## GaIn3TeSe3 (space group Cm)
PET-OMAD-S+D3(BJ) (machine-learned potential) results
energy relative to the Pm order with 39% unlike pairs: -0.079 meV/atom